First-principles data

(-111)-oriented monoclinic HfO2 with a hydroxylated surface holding 2.3 terminal OH, 2.3 bridged OH and 2.3 H2O per square nanometre, Hf atom (in C12H33HfN4; bonded to 4 N, and to 2 O of the surface) of reacted Hf(NEtMe)4 (turned into C12H33HfN4 (with H from the slab, on Hf and O)), surface coverage 0.76 nm⁻² | r2SCAN ΔSCF on r2SCAN+rVV10 geometries (remark: not checked against measurements; other products may be lower; less sure for a transition metal in a compound) | core-level Hf 4f7/2 binding-energy shift (relative to Hf bonded to 4 N in gaseous Hf(NEtMe)4): 0.60 eV | initial-state part of the Hf 4f7/2 shift (relative to Hf bonded to 4 N in gaseous Hf(NEtMe)4): 1.44 eV | final-state (screening) part of the Hf 4f7/2 shift (relative to Hf bonded to 4 N in gaseous Hf(NEtMe)4): -0.84 eV
pristine (010) facet of β-phase Ga2O3, Hf atom (in Cl3Hf; bonded to 3 Cl, and to 3 O of the surface) of reacted HfCl4 (split into Cl3Hf (on Ga and O) and Cl (on Ga)), surface coverage 0.73 nm⁻² | HSE06 ΔSCF on r2SCAN+rVV10 geometries (remark: not checked against measurements; the surface is metastable, as it has a lower form; other products may be lower; less sure for a transition metal in a compound) | core-level Hf 4f7/2 binding-energy shift (relative to Hf bonded to 4 Cl in gaseous HfCl4): -2.02 eV
a-InGaZnO4 functionalized with OH at 6.9 groups/nm², Hf atom (in C6H16HfN2; bonded to 2 N, and to 3 O of the surface) of the adsorbed product of the step O-H* + O-Hf(NEtMe)3* → (O)2Hf(NEtMe)2* + HNEtMe (earlier: Hf(NEtMe)4 binds at O-H and loses NEtMe as HNEtMe), surface coverage 0.86 nm⁻² | HSE06 ΔSCF on r2SCAN+rVV10 geometries (remark: not checked against measurements; one small patch, and a learned potential made the glass; the surface is metastable, as it has a lower form; the product may have lower forms; less sure for a transition metal in a compound) | core-level Hf 4f7/2 binding-energy shift (relative to Hf bonded to 4 N in gaseous Hf(NEtMe)4): 0.58 eV
clean h-La2O3(0001) surface, Hf atom (bonded to 4 N, and to O of the surface) of intact adsorbed Hf(NMe2)4, surface coverage 0.83 nm⁻² | r2SCAN ΔSCF on r2SCAN+rVV10 geometries (remark: not checked against measurements; a little less sure, as it converged slowly; less sure for a transition metal in a compound) | core-level Hf 4f7/2 binding-energy shift (relative to Hf bonded to 4 N in gaseous Hf(NMe2)4): -0.30 eV | final-state (screening) part of the Hf 4f7/2 shift (relative to Hf bonded to 4 N in gaseous Hf(NMe2)4): -1.00 eV
amorphous Si2N2O with 1.7 NH2, 3.4 OH and 3.4 NH per nm², Hf atom (bonded to 4 Br, and to 2 N of the surface) of intact adsorbed HfBr4, coverage 0.85 per nm² | HSE06 ΔSCF on r2SCAN+rVV10 geometries (remark: not checked against measurements; one small patch, and a learned potential made the glass; the surface is metastable, as it has a lower form; less sure for a transition metal in a compound) | core-level Hf 4f7/2 binding-energy shift (relative to Hf bonded to 4 Br in gaseous HfBr4): -1.75 eV